Simulation summary

compound, symmetry, method, remark, mean electron mass [electron masses]
tetragonal ZnTl2SiSe4, "I-42m, no. 121", SOGGA11, doubtful: it relaxed to a cell whose proportions differ from the given one's by over 8%, 0.37
tetragonal Rb2ZrClI4Br, "I4mm, no. 107", r2SCAN meta-GGA, doubtful, 1.28
orthorhombic CdBeSSe, "Pmn21, no. 31", HLE16, -, 0.30
trigonal CsKNa2Te2, "P-3m1, no. 164", r2SCAN-L, -, 0.25
rhombohedral Cd3MgS3Se, "R3m, no. 160", DFT (PBEsol), -, 0.14
monoclinic Rb2PdCd2Cl8, "C2/m, no. 12", WC, -, 2.74
Cs2Rb2Br3I, Cmmm, r2SCAN meta-GGA, -, 0.38
Ga2Al4Sb3As3, Pmm2, DFT-LDA, -, 0.15
tetragonal Ag2CuPSe4, "I-4, no. 82", HSE06 hybrid DFT, -, 0.14
rhombohedral Cu3TaS3Se, "R3m, no. 160", r2SCAN meta-GGA, -, 1.18
monoclinic ScSb3Se4Te2, "Cm, no. 8", DFT-LDA, -, 0.29
hexagonal Cs3AgO, "P63/mmc, no. 194", EV93, -, 0.72